First-principles data

Calculations on the band of the rock of CH3 bonded to Si (the highest in wavenumber of 3 such; 3 modes per cell) at the reacting site after the step Hf-O-H* + SiMe3(NMe2) → Hf-O-SiMe3* + HNMe2 (earlier: HfCl4 binds at O-H and loses Cl as HCl, then H2O replaces the grafted group's Cl with OH, releasing HCl (three times)) on OH-terminated α-cristobalite SiO2(101) with 4.9 single Si-OH groups per nm² (1.6 nm² surface cell) with rev-vdW-DF2 (remark: such values missed their lab check in r2SCAN+rVV10; another conformer than in r2SCAN+rVV10; the product may have lower forms) yield an intensity-weighted band center in the harmonic approximation of 841 cm^-1.
Calculations on a free-standing (001) film of 6 cation layers cut from tetragonal (P42/nmc) Hf0.5Zr0.5O2 (indexed on a 3.6 × 3.6 × 5.2 Å cell, Hf and Zr in alternate planes, with 2 × (O added as a peroxide) on each face per 26 Å² cell) with r²SCAN+rVV10 (remark: not checked against measurements; it may have no barrier to the lower form; only metastable) yield a γ_surf (mean of both faces, relative to the crystal and free O2 at 0 K) of 2.07 J/m2, an excess energy over the bulk monoclinic (P21/c) polymorph and free O2 molecules at 0 K of 647.0 meV per cation, an energy relative to the most stable structure found for this film of 11 meV per cation and an absolute vacuum-level difference between the two surfaces of 0.00 eV.
With r²SCAN, we obtain for C substituting for O paired with La substituting for Zr in m-ZrO2 (charge 0, at a 4-fold site of O, C1 symmetry, local vibrational mode: the 2nd highest of 2, an asymmetric Zr-C-Zr stretch) (remark: its lab check passed, but had no case like this; may lie within the host's longitudinal optical band) a harmonic vibrational frequency of 817 cm^-1.
With rev-vdW-DF2, we obtain for the reaction Ti(C6H6)2(g) + Si2H6(g) → TiSi2(s) + C6H6(g) + 3 C2H2(g) + 3 H2(g) (remark: this method missed its lab check, putting depositions too far uphill) a reaction energy without zero-point or thermal corrections of 5.08 eV, a Gibbs reaction energy at 200 °C, all gases at 1 bar each of 1.43 eV, a Gibbs reaction energy at 300 °C, all gases at 1 bar each of 0.74 eV and a Gibbs reaction energy at 400 °C, all gases at 1 bar each of 0.05 eV.
With rev-vdW-DF2//r²SCAN+rVV10, we obtain for the reaction SiH4(g) + H* → SiH3* + H2(g) (exchange with a surface group; the molecule's H atom bonds to the surface group's H atom, and the rest of the molecule stays on the surface) at a surface P atom on H-covered, 2×2-reconstructed In0.5Ga0.5P(001) surface (one H atom per surface dimer, 1.28 nm² supercell) (remark: not checked against measurements; one random arrangement of the alloy) an E(separated products) − E(separated reactants) of -0.20 eV, an E(separated products, best site found) − E(separated reactants) of -0.35 eV, an energy change from separated reactants to products still adsorbed on the surface of -0.24 eV and a desorption energy of the gas-phase product of 0.04 eV.
With r²SCAN, we obtain for a Zn atom (bonded to 4 O and 1 H; to 4 O without the defect; 1.87 Å from the defect) at interstitial H (charge -1; as H on metal; nearest metals Zn at 1.6 Å, Zn at 1.9 Å, Zn at 2.1 Å, Zn at 3.0 Å and Zn at 3.1 Å) in indium zinc oxide (amorphous, 1 In per 5 Zn) (remark: such values missed their lab check; a learned potential made the glass; usually not the lowest form at this charge; the sign means little, as η is near 1) a QCC C_Q for Zn-67 of 15.7 MHz and an EFG asymmetry parameter η of 0.98.
Calculations on the gas-phase protolysis Al(C2H5)2(NH2) + NH3 → Al(C2H5)(NH2)2 + C2H6 with transition-state theory with Eckart tunneling on PBE0-D3(BJ)//ωB97X-D3(BJ) (remark: the same calculation in ωB97M-V missed its lab check on rates) yield a log₁₀ of the rate coefficient in cm³ molecule⁻¹ s⁻¹ at 100 °C in the high-pressure limit of -15.7, a log₁₀ of the rate coefficient in cm³ molecule⁻¹ s⁻¹ at 200 °C in the high-pressure limit of -15.2, a log₁₀ of the rate coefficient in cm³ molecule⁻¹ s⁻¹ at 300 °C in the high-pressure limit of -14.7 and a log₁₀ of the rate coefficient in cm³ molecule⁻¹ s⁻¹ at 400 °C in the high-pressure limit of -14.4.
Calculations on a Ga atom (bonded to 4 O; 3.38 Å from the defect) at interstitial H (charge +1; as a hydroxyl; nearest metals In at 2.5 Å, In at 2.6 Å, In at 2.7 Å, Ga at 2.8 Å and Ga at 2.8 Å) in indium gallium oxide (amorphous, 1 In per 1 Ga) with r²SCAN (remark: such values missed their lab check; a learned potential made the glass; includes a lasting rearrangement of the glass; the sign means little, as η is near 1) yield a ⁷¹Ga quadrupole coupling constant (C_Q) of 18.9 MHz and an EFG asymmetry parameter η of 0.95.
With ωB97M-V//r²SCAN+rVV10, we obtain for the reaction GaCl(g) → GaCl* (adsorption of a growth species) on bare InSb(110) (1.80 nm² supercell) (remark: not checked against measurements) an adsorbate binding energy E_b (negative if bound) of -1.01 eV.
Calculations on an F atom (bonded to Hf; accepting an H bond from O; one of 2 alike) of intact adsorbed HfF4 on amorphous Si2N2O surface bearing 1.7 NH2, 3.4 OH and 3.4 NH nm⁻² (surface concentration Γ = 0.85 nm⁻²) with PBEsol ΔSCF on r²SCAN+rVV10 geometries (remark: its lab check passed, but had no case like this; one small patch, and a learned potential made the glass; the surface is metastable, as it has a lower form) yield an E_B(F 1s) (adsorbate-free surface E_vac = 0, calibrated to one experimental line) of 689.80 eV.
With optB88-vdW//rev-vdW-DF2, we obtain for Al(CH3CH(CH2)CH3)3 adsorbed on Al-terminated θ-CuAl2(001) precovered with 2.7 (Cp) per nm² (supercell area of 1.83 nm²) (remark: the same calculation in rev-vdW-DF2 missed its lab check on clean surfaces) a surface binding energy of the adsorbate, E_b (negative if bound) of -1.52 eV.
Calculations on the reaction SiHCH3* → SiCH3* + H* on Ni/Si-terminated NiSi(010) (axes b < a < c) with optB88-vdW//rev-vdW-DF2 (remark: the same calculation in rev-vdW-DF2 missed its lab check; no saddle was found on the path) yield a forward barrier on the proposed reaction coordinate, measured from the adsorbed reactant of 0.15 eV.
With PBEsol ΔSCF on r²SCAN geometries, we obtain for an O atom (bonded to 3 Hf at 2.10 to 2.45 Å and 1 La at 2.29 Å; bonded to the added La; 3.2 Å into the monoclinic HfO2(010) from the electrode's outer plane) at La on Ti's site (1.0 Å outside the electrode's outer plane) in a stack of HfO2 (monoclinic, (010) orientation) between TiN(001) electrode layers (remark: atoms' shifts narrowly missed their lab check; one small model of the interface; the stack has a lower, rebuilt form; includes a wider rearrangement of the stack; the oxide's binding energies are probably too high) a Fermi-level-referenced O 1s binding energy (calibrated with one measured line) of 530.82 eV.
Calculations on the gas-phase protolysis TaI5 + HBr → TaBrI4 + HI with CCSD(T)//ωB97X-D3(BJ) (remark: the same calculation in ωB97M-V missed its lab check on transition metals' reaction enthalpies) yield an enthalpy of reaction at 298 K of -9.8 kJ/mol.
With HSE06-D3(BJ)//r²SCAN+rVV10, we obtain for the reaction Al(CH3)2* + F* + CH4(g) → Al(CH3)3* + HF(g) at a top Al atom (originally bonded to 6 F) on α-AlF3(01-12) at the hexacoordinated surface site (1.92 nm² supercell) (remark: not checked against measurements) a ΔE_rxn for the ligand-uptake step of 2.59 eV.
Calculations on the reaction AlH3Cl* → AlH3* + Cl* on Al-terminated D023-ZrAl3(110) with r²SCAN+rVV10//rev-vdW-DF2 (remark: the same calculation in rev-vdW-DF2 missed its lab check) yield a forward barrier E_a,fwd, referenced to the adsorbed reactant of 0.21 eV.
Calculations on an O atom (neighbours In at 2.03 Å (which has 5 O), In at 2.06 Å (5 O), In at 2.12 Å (5 O)) in indium zinc oxide (amorphous, 5 In per 1 Zn) (non-defective cell, melt-quench realization 5, spectrum broadened by 1 eV, photon energies calibrated using the experimental ZnO peak) with LAK with a full core hole on r²SCAN geometries (remark: such values missed their lab check; a learned potential made the glass) yield an O K-edge absorption onset at a cross section of 0.25 Mb of 531.39 eV, a centre of gravity of the oxygen K-edge X-ray absorption spectrum over 528–548 eV of 538.45 eV, an O K-edge NEXAFS peak position (1st of 2) of 533.0 eV and a position of the 2nd of 2 oxygen K-edge absorption peaks of 538.1 eV.
Calculations on the reaction Ru(dmpd)2* → Ru(CH3C(CH)CHC(CH2)CH3)(dmpd)* + H* on Ru(10-15) precovered with 1.2 dmpd per nm² (1.69 nm² cell, dmpd: 2,4-dimethylpentadienyl) with rev-vdW-DF2 (remark: this method missed its lab check on clean surfaces' barriers) yield a transition-state energy referenced to the vapour-phase reactant of -2.96 eV and a difference in gas-referenced transition-state energy between the covered and clean surfaces (covered − clean) of 1.70 eV.
Calculations on a single Pd adatom on two layers of pseudomorphic Pd on Mo(110) with RPBE (remark: the same calculation in r2SCAN+rVV10 missed its lab check on metal adatoms; the adatom is partly embedded, or the surface buckles under it; probably depends on the cell's size; the added element's arrangement is assumed) yield an E_b of the adatom relative to the free atom (negative = bound) of -2.413 eV.
With HSE, we obtain for Fe substituting for Ga paired with Sn substituting for Ga in monoclinic Ga2O3 (charge +1, spin 5/2, on the Ga site with 6 O at a mean 2.00 Å and the Ga site with 6 O at a mean 2.00 Å, about C1 symmetry, nucleus: O with 3 Ga at 1.87 to 2.08 Å and 1 Fe at 2.12 Å, 2.12 Å from the atom with the most spin) an oxygen-17 hyperfine interaction tensor eigenvalue closest to zero of -6.74 MHz, a ¹⁷O A-tensor eigenvalue of intermediate magnitude of -6.88 MHz, a largest-magnitude principal value of the ¹⁷O hyperfine tensor of -14.7 MHz and an A_iso^core(¹⁷O) of 1.90 MHz.
With HSE, we obtain for Cd substituting for Ga paired with Li in an interstitial position in wurtzite GaN (P63mc) (ground-state configuration in each charge state) (remark: not checked against measurements) a relaxation volume ΔV_rel of the +1 charge state, Fermi energy at the valence band edge of 12.9 Å³, a defect relaxation volume in charge state +1 at E_F = E_CBM of 19.0 Å³, a dE_f/dε_∥ ((001) biaxial strain, tension positive, charge state +1, E_F = E_VBM) of -231 meV/%, a lowest slope of formation energy vs. tensile strain among defect orientations, uniaxial stress along [100], charge +1, Fermi level at the valence band maximum of -97 meV/% and a max. dE_f/dε over orientations (uniaxial stress ∥ [100], tensile ε > 0, q = +1, E_F = E_VBM) of -69 meV/%.
Calculations on migration of the Sn interstitial in tetragonal GeO2 (path: the lowest for long-range travel along one line, charge +4) with HSE (remark: not checked against measurements) yield a migration energy ΔE_m of 2.43 eV, a ΔV_m (> 0 if the migration barrier rises under compression) of 1.2 Å³, a rate of change of the diffusion barrier with equibiaxial tensile strain in the (001) plane of -148 meV/%, a lowest (signed) strain coefficient of the migration energy among orientations, under uniaxial tension along [100] of -172 meV/% and a maximum strain derivative of the migration barrier over orientations, uniaxial stress along [100] (tensile strain positive) of 91 meV/%.
Calculations on tetragonal P42/nmc HfO2 with La and V substituting 9.38% and 9.38% of the cations, respectively (stress-free, Hf26La3V3O64 SQS supercell, one configuration) with r²SCAN+rVV10 (remark: this method missed its lab check; the polar phase is strongly distorted; the tetragonal cell is distorted, and is tetragonal only on average) yield an energy relative to the polar o-phase (Pca2_1) of -25.1 meV per formula unit.
With HSE06 ΔSCF on r²SCAN+rVV10 geometries, we obtain for an F atom (in ClF; bonded to Cl; accepting an H bond from O) of reacted ClF3 (split into ClF2O (with O from the slab, on In) and F (on In)) on a-InGaZnO4 functionalized with OH at 6.9 groups/nm² (surface concentration Γ = 0.86 nm⁻²) (remark: not checked against measurements; one small patch, and a learned potential made the glass; the surface is metastable, as it has a lower form; other products may be lower; less sure, as electrons probably drifted into a level that the hole pulls down) a F 1s BE shift from the 3-atom average of F bonded to Cl in gas-phase ClF3 of -3.78 eV.
Calculations on Ga substituting for In paired with Hf substituting for In in bixbyite In2O3 (Ia-3) (charge +1, on the In site with 6 O at 2.18 Å and the In site with 6 O at 2.13 to 2.23 Å, atom: Hf with 6 O at 2.06 to 2.18 Å, part of the defect) with r²SCAN ΔSCF (remark: such values missed their lab check, which had only other elements; the frozen core may make Hf's shifts 10 to 20% too large) yield a Hf 4f XPS chemical shift vs. Hf on the In site (q = +1) of -0.03 eV, an initial-state contribution to the Hf 4f core-level shift relative to substitutional Hf on the In site in charge state +1 of -0.02 eV and a Hf 4f XPS shift due to final-state effects (referenced to hafnium substituting for indium in the +1 charge state) of -0.01 eV.
With r²SCAN+rVV10, we obtain for perovskite SrZrO3 with 1 Zn for Zr and 2 Nb for Zr in 8 formula units (lowest arrangement found, stress-free, space group P-1) (remark: not checked against measurements) an ECoN(Zn) of 5.8, a maximum atomic displacement of Zn relative to its ideal position of 0.00 Å, an average distance from Nb to its bonded neighbors of 1.988 Å, a shortest Nb bond length of 1.944 Å, an ECoN(Nb) of 5.9 and a maximum atomic displacement of Nb relative to its ideal position of 0.00 Å.
With harmonic transition-state theory on rev-vdW-DF2, we obtain for the splitting of adsorbed SiBr2 into adsorbed SiBr and one bromine adatom on the silicon-terminated (210) face of HfSi (axis lengths b < c < a) (remark: this method missed its lab check on barriers) a log10 of the rate constant of the forward reaction in s⁻¹ at 200 °C of 11.6, a log10 of the rate constant of the forward reaction in s⁻¹ at 300 °C of 11.8, a log10 of the rate constant of the forward reaction in s⁻¹ at 400 °C of 11.9, a log10 of the reverse rate coefficient in s⁻¹ per surface site at 300 °C, for unit coverages of the reacting species of 10.0 and a log10 of the reactive sticking coefficient at 300 °C of 0.0.
With PBEsol on HSE06 geometries, we obtain for a Ge-vacancy complex in diamond (C) (charge +1, spin 1/2, about C2h symmetry, nucleus: Ge with 6 C at 2.02 to 2.04 Å, part of the defect, 2.02 Å from the atom with the most spin) a N↑ − N↓ in the atom's Voronoi cell of 0.014 electrons.
With RPBE ΔSCF on r²SCAN+rVV10 geometries, we obtain for a C atom (in C3NiO3; bonded to O and Ni, and to Ir of the surface; one of 2 alike) of the adsorbed product of the step Ni(CO)4 → Ni(CO)3* + CO* on bare Ir(111) surface (surface concentration Γ = 0.98 nm⁻²) (remark: its lab check passed, but had no case like this; the product may have lower forms) a C 1s BE (vs. E_F, one-point calibration to experiment) of 285.72 eV.
Calculations on wurtzite ZnO with Ti on 4.17% of the cation sites and compensating vacancies on 4.17% of the cation sites (stress-free, one quasi-random Zn44Ti2O48 cell, uniform polarization reversal through the layered hexagonal structure) with HSE06 on r²SCAN+rVV10 geometries (remark: not checked against measurements) yield a polarisation switching barrier of 91.2 meV per formula unit.
With rev-vdW-DF2//r²SCAN+rVV10, we obtain for the removal of one surface atom as PdBr2(g) on Br-adsorbed Pd(111) (θ = 15.3 Br/nm², initially adsorbate-free surface) (0.79 nm² supercell) (remark: not checked against measurements; a rebuilt layer, which a real surface needn't reach; an upper bound; its electronic state is in doubt; r2SCAN+rVV10's magnetism here may be an artefact) an energy required for removal at the least strongly held site found, any ligands being taken from the surface of 2.93 eV.
Calculations on a Zn atom (bonded to 4 O; 3.94 Å from the defect) at interstitial H (charge -1; as a hydroxyl; nearest metals In at 2.4 Å, In at 2.7 Å, In at 2.8 Å, Ga at 2.9 Å and In at 3.4 Å) in amorphous phase of In-Ga-Zn-O with 10:1:1 cation stoichiometry with HSE06 on r²SCAN geometries (remark: such values missed their lab check; a learned potential made the glass; the structure isn't a minimum in HSE06; it may ionize in a larger cell; metals trap two of the electrons, and in HSE06 such forms are almost never as stable as charge +1; includes a lasting rearrangement of the glass) yield a QCC C_Q for Zn-67 of 28.8 MHz.